{"formula": "Ca5Pd2Sn", "sg": "I4/mcm", "xc": "r2SCAN", "D(EF) with spin-orbit interaction [per eV per atom]": 0.56}
{"formula": "LaAg3S3", "sg": "R-3", "xc": "r²SCAN + spin-orbit coupling", "valence-band spin splitting [meV]": 0.00, "valence-band spin-splitting strength αv [eV Å]": 0.00, "conduction-band spin splitting [meV]": 0.00, "spin-splitting parameter α of the conduction band [eV Å]": 0.00}
{"formula": "Ag3F8", "sg": "P2_1/c", "xc": "HSE06", "largest magnitude of the magnetisation integrated over one Ag-centred atomic sphere [Bohr magnetons]": 0.63}
{"formula": "Mg3Ge2", "sg": "P4_32_12", "xc": "r2SCAN", "real permittivity ε′ at 633 nm": -3.0, "imaginary permittivity ε″ at 633 nm": 33}
{"formula": "InSn2", "sg": "I4/mmm", "case": "119Sn Mössbauer spectrum", "xc": "r2SCAN", "tin isomer shift referenced to SnO2 or CaSnO3 [mm/s]": 2.93, "QS(Sn) [mm/s]": 0.16, "electric field gradient Vzz at Sn [×10²¹ V/m²]": -1.92, "asymmetry parameter η of the Sn EFG tensor": 0.00}
{"formula": "MgIn2Sn", "sg": "P4/mmm", "xc": "r2SCAN", "n(Sn 5p) per atom summed over filled states": 2.8, "occupied Sn 5p band center relative to the Fermi level [eV]": -2.96}
{"formula": "Cs2Pd3(P2O7)2", "sg": "Cmc2_1", "xc": "r2SCAN", "m*h,a [mₑ]": 7.9, "hole effective mass along b [mₑ]": 12, "hole mass parallel to the c-axis [mₑ]": 14}
{"formula": "lanthanum indate (LaInO3)", "sg": "P6_3cm", "xc": "r2SCAN", "mean La Bader volume [Å^3]": 18.2, "mean In Bader volume [Å^3]": 14.4, "mean O Bader volume [Å^3]": 15.3}
{"formula": "Sc2CoZn", "sg": "Cmcm", "xc": "r2SCAN", "second-order elastic constant C11 [GPa]": 139, "second-order elastic constant C12 [GPa]": 61.9, "second-order elastic constant C13 [GPa]": 64.2, "second-order elastic constant C22 [GPa]": 172, "second-order elastic constant C23 [GPa]": 29.1, "second-order elastic constant C33 [GPa]": 165}
{"formula": "ordered Hg0.5Zn0.5S", "sg": "R3m", "xc": "r2SCAN", "mean Hg Bader volume [Å^3]": 24.0, "mean Zn Bader volume [Å^3]": 13.9, "mean S Bader volume [Å^3]": 26.2}
{"formula": "Zr2CuZn16", "sg": "R3m", "xc": "r2SCAN", "mean Zr Bader volume [Å^3]": 16.6, "mean Cu Bader volume [Å^3]": 14.2, "mean Zn Bader volume [Å^3]": 14.3}
{"formula": "Zr3Mn3Ge2Si", "sg": "P-62m", "xc": "r2SCAN", "unscreened plasma energy of the conduction electrons [eV]": 2.10, "minimum unscreened ħω_p over polarizations [eV]": 1.57, "lowest plasmon energy ħω_pl [eV]": 17.94, "opaque-surface solar absorptance α_sol [%]": 48, "VLT (10 nm film) [%]": 24, "energy width ΔE of the hyperbolic window [eV]": 0.00}
{"formula": "CdAsBr", "sg": "P2_1/m", "xc": "r²SCAN+rVV10 shifted to the HSE06 gap", "refractive index n (λ → ∞)": 2.57, "optical permittivity ε_opt": 6.61, "real part of the complex refractive index at 589 nm": 2.76, "double refraction at long wavelengths": 0.124, "birefringence at a wavelength of 589 nm": 0.192, "optical absorption edge at 1 μm⁻¹ (direct transitions only) [eV]": 1.08}
{"formula": "GaHfTe", "sg": "P4/nmm", "xc": "r2SCAN", "E_form [eV atom⁻¹]": -0.63}
{"formula": "MoTeS", "sg": "R3m", "xc": "r²SCAN+rVV10", "calculated direct band gap [eV]": 1.50, "calculated SOC-corrected band gap [eV]": 0.59}
{"formula": "SrPdSn", "sg": "P2_1/c", "xc": "r2SCAN", "ħω_p [eV]": 2.53, "Fermi-surface rms average of vF [×10⁵ m/s]": 5.15, "figure of merit ρ0λ [×10⁻¹⁶ Ω m²]": 42.5, "lowest free-carrier plasma energy [eV]": 1.81, "highest plasma frequency ωp in any direction [eV]": 3.18, "resistivity–mean free path product along the best axis [×10⁻¹⁶ Ω m²]": 29.8}